{"compound": "hydroxylated monoclinic HfO₂ (001) surface with 7.6 bridging OH/nm², after uptake of 7.6 HF/nm²", "system": "removal of one surface atom as HfF4(g), surface area of 1.05 nm² per cell", "method": "RPBE//r2SCAN+rVV10", "remark": "not checked against measurements; a rebuilt layer, which a real surface needn't reach; an upper bound", "removal energy of the most easily removed site found, with surface species providing any ligands [eV]": 1.48}
{"compound": "F adsorbed on clean Mo(100), coverage 7.6 nm⁻²", "system": "removal of one surface atom as MoF6(g), surface area of 0.79 nm² per cell", "method": "rev-vdW-DF2//r2SCAN+rVV10", "remark": "not checked against measurements; an upper bound; r2SCAN+rVV10's magnetism here may be an artefact", "removal energy of the most easily removed site found, with surface species providing any ligands [eV]": 8.63}
{"compound": "initially bare Si(100), with buckled dimers (p(2×2)), after adsorbing 6.8 HBr per nm²", "system": "removal of one surface atom as SiBr2(g), 1.18 nm² cell", "method": "rev-vdW-DF2//r2SCAN+rVV10", "remark": "not checked against measurements; a rebuilt layer, which a real surface needn't reach; an upper bound", "removal energy of the most easily removed site found, with surface species providing any ligands [eV]": 1.55}
{"compound": "I adsorbed on clean Cu(111), coverage 6.1 nm⁻²", "system": "removal of one surface atom as Cu(g), surface area of 0.66 nm² per cell", "method": "rev-vdW-DF2//r2SCAN+rVV10", "remark": "not checked against measurements; an upper bound", "removal energy of the most easily removed site found, with surface species providing any ligands [eV]": 4.09}
{"compound": "Cl adsorbed on clean Ru(0001), coverage 11.9 nm⁻²", "system": "removal of one surface atom as RuCl3(g), surface area of 0.76 nm² per cell", "method": "rev-vdW-DF2//r2SCAN+rVV10", "remark": "not checked against measurements; an upper bound", "removal energy of the most easily removed site found, with surface species providing any ligands [eV]": 4.31}
{"compound": "O adsorbed on clean Al(111), coverage 14.5 nm⁻²", "system": "removal of one surface atom as AlO(g), surface area of 0.83 nm² per cell", "method": "rev-vdW-DF2//r2SCAN+rVV10", "remark": "not checked against measurements; an upper bound", "removal energy of the most easily removed site found, with surface species providing any ligands [eV]": 7.59}
{"compound": "Si₀.₅Ge₀.₅(100)-(2×1) with one H per dimer atom, after taking up 2.4 HF per nm²", "system": "removal of one surface atom as GeH2(g), surface area of 1.23 nm² per cell", "method": "RPBE//r2SCAN+rVV10", "remark": "not checked against measurements; a rebuilt layer, which a real surface needn't reach; an upper bound; one random arrangement of the alloy", "removal energy of the most easily removed site found, with surface species providing any ligands [eV]": 2.08}
{"compound": "initially bare a-InGaZnO₄ with 6.0 HCl adsorbed per nm²", "system": "removal of one surface atom as ZnCl2(g), surface area of 1.16 nm² per cell", "method": "r2SCAN+rVV10", "remark": "not checked against measurements; a rebuilt layer, which a real surface needn't reach; an upper bound; one patch of a glass that a learned potential made", "removal energy of the most easily removed site found, with surface species providing any ligands [eV]": 2.30}
{"compound": "initially clean InP(110) after adsorption of 12.2 F atoms per nm²", "system": "removal of one surface atom as InF3(g), surface area of 1.47 nm² per cell", "method": "HSE06//r2SCAN+rVV10", "remark": "not checked against measurements; a rebuilt layer, which a real surface needn't reach; an upper bound", "removal energy of the most easily removed site found, with surface species providing any ligands [eV]": 4.69}
{"compound": "bixbyite-type In₂O₃(111) with 1.7 HF per nm² adsorbed on the clean surface", "system": "removal of one surface atom as H2O(g), surface area of 1.78 nm² per cell", "method": "HSE06//r2SCAN+rVV10", "remark": "not checked against measurements; an upper bound", "removal energy of the most easily removed site found, with surface species providing any ligands [eV]": 2.35}
{"compound": "O-covered Ge(100) at 18.8 O atoms/nm², starting from the clean p(2×2) buckled-dimer surface", "system": "removal of one surface atom as Ge(g), surface area of 1.28 nm² per cell", "method": "r2SCAN+rVV10", "remark": "not checked against measurements; a rebuilt layer, which a real surface needn't reach; an upper bound", "removal energy of the most easily removed site found, with surface species providing any ligands [eV]": 4.19}
{"compound": "initially bare amorphous Al2O3, after adsorbing 7.2 HF per nm²", "system": "removal of one surface atom as AlF3(g), 1.11 nm² cell", "method": "RPBE//r2SCAN+rVV10", "remark": "not checked against measurements; a rebuilt layer, which a real surface needn't reach; an upper bound; one patch of a glass that a learned potential made", "removal energy of the most easily removed site found, with surface species providing any ligands [eV]": 2.74}
{"compound": "reconstructed hydroxylated hexagonal La₂O₃(0001) with OH groups after adsorption of 6.7 HCl/nm²", "system": "removal of one surface atom as H2O(g), surface area of 1.20 nm² per cell", "method": "r2SCAN+rVV10", "remark": "not checked against measurements; a rebuilt layer, which a real surface needn't reach; an upper bound", "removal energy of the most easily removed site found, with surface species providing any ligands [eV]": 0.90}
{"compound": "initially bare (10-10) surface of wurtzite ZnO, with 4.5 nm⁻² O each replaced by 2 Cl", "system": "removal of one surface atom as ZnCl2(g), surface area of 1.34 nm² per cell", "method": "rev-vdW-DF2//r2SCAN+rVV10", "remark": "not checked against measurements; a rebuilt layer, which a real surface needn't reach; an upper bound", "removal energy of the most easily removed site found, with surface species providing any ligands [eV]": 2.09}
{"compound": "rearranged configuration of a-SiO₂ with free surface OH after HCl adsorption at 5.5 molecules/nm²", "system": "removal of one surface atom as H2O(g), surface area of 1.45 nm² per cell", "method": "r2SCAN+rVV10", "remark": "not checked against measurements; a rebuilt layer, which a real surface needn't reach; an upper bound; one patch of a glass that a learned potential made", "removal energy of the most easily removed site found, with surface species providing any ligands [eV]": 0.68}
{"compound": "initially bare MgO(100), after adsorbing 2.8 HCl per nm²", "system": "removal of one surface atom as MgCl2(g), 1.41 nm² cell", "method": "HSE06//r2SCAN+rVV10", "remark": "not checked against measurements; a rebuilt layer, which a real surface needn't reach; an upper bound", "removal energy of the most easily removed site found, with surface species providing any ligands [eV]": 2.18}
{"compound": "otherwise bare anatase TiO₂(101) slab carrying 1.7 adsorbed HF per nm²", "system": "removal of one surface atom as H2O(g), surface area of 1.16 nm² per cell", "method": "RPBE//r2SCAN+rVV10", "remark": "not checked against measurements; an upper bound", "removal energy of the most easily removed site found, with surface species providing any ligands [eV]": 0.75}
{"compound": "initially bare NiSi(010), in the setting Pnma, whose b is the shortest axis, after adsorbing 10.6 Cl per nm²", "system": "removal of one surface atom as SiCl4(g), 1.13 nm² cell", "method": "rev-vdW-DF2//r2SCAN+rVV10", "remark": "not checked against measurements; a rebuilt layer, which a real surface needn't reach; an upper bound; the starting surface has a lower form", "removal energy of the most easily removed site found, with surface species providing any ligands [eV]": 1.60}
{"compound": "4H-SiC(0001), with one H on each top Si atom, after replacing 9.2 H per nm² by F", "system": "removal of one surface atom as SiF(g), surface area of 0.98 nm² per cell", "method": "RPBE//r2SCAN+rVV10", "remark": "not checked against measurements; a rebuilt layer, which a real surface needn't reach; an upper bound; on the hexagonally stacked one of this polytype's two terraces", "removal energy of the most easily removed site found, with surface species providing any ligands [eV]": 8.38}
{"compound": "Cl adsorbed on clean Ir(111), coverage 15.7 nm⁻²", "system": "removal of one surface atom as IrCl3(g), surface area of 0.76 nm² per cell", "method": "RPBE//r2SCAN+rVV10", "remark": "not checked against measurements; a rebuilt layer, which a real surface needn't reach; an upper bound", "removal energy of the most easily removed site found, with surface species providing any ligands [eV]": 1.32}
{"compound": "initially uncovered monoclinic-phase ZrO₂ (-111) facet following adsorption of 3.0 HCl per square nanometre", "system": "removal of one surface atom as H2O(g), surface area of 1.33 nm² per cell", "method": "rev-vdW-DF2//r2SCAN+rVV10", "remark": "not checked against measurements; an upper bound", "removal energy of the most easily removed site found, with surface species providing any ligands [eV]": 1.80}
{"compound": "F adsorbed on clean W(110), coverage 1.2 nm⁻²", "system": "removal of one surface atom as W(g), surface area of 0.85 nm² per cell", "method": "r2SCAN+rVV10", "remark": "not checked against measurements; an upper bound", "removal energy of the most easily removed site found, with surface species providing any ligands [eV]": 9.71}
{"compound": "single-layer MoS₂ after substitution of 2 O for each of 2.9 S atoms per nm²", "system": "removal of one surface atom as MoO3(g), surface area of 1.40 nm² per cell", "method": "r2SCAN+rVV10", "remark": "not checked against measurements; a rebuilt layer, which a real surface needn't reach; an upper bound; this coverage is unstable against its neighbours, or a lower structure was missed", "removal energy of the most easily removed site found, with surface species providing any ligands [eV]": 5.35}
{"compound": "bare TiN(100)", "system": "removal of one surface atom as Ti(g), 0.71 nm² cell", "method": "RPBE//r2SCAN+rVV10", "remark": "not checked against measurements; an upper bound", "removal energy of the most easily removed site found, with surface species providing any ligands [eV]": 8.07}